Computed values

Calculations on ruthenium replacing carbon (Ru_C) in silicon carbodiimide nitride in Aea2 with r²SCAN yield a distance from the Ru atom to its nearest neighbour, N (charge -3) of 1.87 Å, a displacement of the Ru atom from the lattice site (charge -3) of 1.78 Å, a distance from the Ru atom to its nearest neighbour, N (charge -4) of 1.91 Å and a displacement of the Ru atom from the lattice site (charge -4) of 1.79 Å.